Simulation summary

formula & case & method & remark & ⁷¹Ga QCC (C_Q) [MHz] \\
\hline
low-density a-InGaZnO₄ model with ρ = 4.75 g·cm⁻³ & Ga atom (bonded to 4 O at 1.82 to 1.88 Å) (the 2nd highest in coupling of 3 such), sample 2, generated by quenching, no defect introduced & r2SCAN with semicore states & such values missed their lab check; a learned potential made the glass & 13.4 \\